{"compound": "GaN (gallium(III) nitride)", "system": "complex of phosphorus incorporated on the nitrogen sublattice and manganese incorporated on the gallium sublattice, charge +2, spin 1, about C3v symmetry, nucleus: Ga with 4 N at 1.93 to 1.95 Å, 5.77 Å from the atom with the most spin, mean of 6 alike", "method": "r2SCAN on HSE06 geometries", "remark": "the isotropic part lacks core polarization; in a test radical the isotropic part was over 25% off the all-electron value", "isotropic ⁶⁹Ga hyperfine coupling a [MHz]": 2.19, "axial ⁶⁹Ga hyperfine coupling b (A∥ = a + 2b) [MHz]": 0.20}